Calculations on YLuAl2O6 (P4/mmm) with r²SCAN yield a formation energy of -3.46 eV per atom.

With r2SCAN+rVV10, we obtain for TaNb<sub>2</sub>WSe<sub>8</sub> (P-6m2) a density of states within about 0.4 eV of the Fermi level of 0.542 states/eV per atom.

Calculations on titanium diselenide (TiSe<sub>2</sub>) (P6<sub>3</sub>mc) (under biaxial strain of +0.8% in the (0001) plane) with N12 (remark: doubtful: the average over energy may be far from the value at the Fermi level itself, and can even change the other way) yield a density of states within about 0.2 eV of the Fermi level of 0.361 states/eV per atom.

Calculations on filled skutterudite LaRu<sub>4</sub>Sb<sub>12</sub> with GGA-PBEsol yield a density of states within about 0.4 eV of the Fermi level of 0.506 states/eV per atom.

Calculations on Cu<sub>2</sub>CdSiS<sub>2</sub>Se<sub>2</sub> (Fmm2) with HSE yield an electron effective mass of 0.19 electron masses.

Calculations on Zr<sub>4</sub>Te<sub>5</sub>S (C2/m) with GGA-PBEsol yield a calculated band gap of 0.00 eV.

With GGA-PBEsol, we obtain for FeBiO<sub>4</sub> (I4<sub>1</sub>/a) (under 6 GPa pressure) a volume of 11.8 Å³ per atom.

With PET-OMat-S (machine-learned potential), we obtain for KSmSe<sub>2</sub> (R-3m) (uniaxial strain ∥ [11-20]: +2%, transverse dimensions constant) an energy relative to the unstrained cell of 2.647 meV/atom and a uniaxial stress, positive in tension of 1.358 GPa.